Calculated properties

Compound	Symmetry	Case	Functional	Remark	Result
MgCN2 (magnesium cyanamide)	R-3m, rhombohedral	Co replacing Mg (CoMg), 1 out of 16	hybrid DFT (HSE06)	-	theoretical widest DOS gap near the Fermi level EF 4.050 eV
Co4Pt3Mn2	C2/m, monoclinic	-	DFT-PBEsol	-	electronic density of states near the Fermi level (within about 0.4 eV) 1.366 states/eV per atom; spin polarization near EF -11.89 %; ω_max(Γ) of the simulation cell 268.8 1/cm; maximum atom-resolved spin moment 3.002 Bohr magnetons
In2Ga5Sb7	I-4m2	Zn substituting for Ga (site 1 of 3), 1 in 10	DFT (r2SCAN)	-	unit cell dimension a 4.396 angstrom; unit cell dimension c 44.16 angstrom; ⟨d⟩ from the doped site to its 4 NNs 2.639 angstrom; change in average atomic volume -0.407 %
Fe3RhSb8	P2/m	-	DFT (r2SCAN)	-	electronic density of states near the Fermi level (within about 0.4 eV) 0.434 states/eV per atom; spin polarization near EF -39.27 %; maximum atom-resolved spin moment 1.433 Bohr magnetons
(11-20)-oriented Ti2Nb2C3N surface	R-3m, rhombohedral	4.6 Å thin film	r2SCAN+SOC	-	WF 3.83 eV
BaSrPt2Ga2	P-3m1	(11-20) surface, 4.4 Å film	r2SCAN+SOC	-	WF 2.75 eV
ZrNbMn2	Fm-3m	W substituting for Nb, 1 in 8	BEEF-vdW	-	electronic density of states near the Fermi level (within about 0.4 eV) 0.843 states/eV per atom; spin polarization near EF -19.25 %; maximum atom-resolved spin moment 0.294 Bohr magnetons
La4SbTe7	P-4m2, tetragonal	-	WC	doubtful	electronic density of states near the Fermi level (within about 0.4 eV) 0.214 states/eV per atom
Mg2InBi	Pmmn, orthorhombic	-	hybrid DFT (HSE06)	doubtful	electronic density of states near the Fermi level (within about 0.2 eV) 0.366 states/eV per atom
(110)-oriented BaYAg2 surface	P4/mmm, tetragonal	10.6 Å thin film	DFT (r2SCAN)	-	WF 2.65 eV
Ti2Co	-	(001) film, about 10 Å thick ({100} on the underlying cubic axes), with Zr for the outermost Ti	HSE12s	-	net magnetization 0.57 Bohr magnetons per atom
Sc3HfSn2C2	P3m1	(11-20) surface, 5.0 Å film	hybrid DFT (HSE06)	-	theoretical band gap Eg 0.00 eV